Simulation summary

r2SCAN predicts that a La3Lu3MoSn2(10-10) slab (P-62m) has an electron work function of 2.82 eV.
r2SCAN+rVV10 predicts that Mg11ZnSe12 (P3m1) has a magnetic moment per atom of 0.00 μ_B/atom.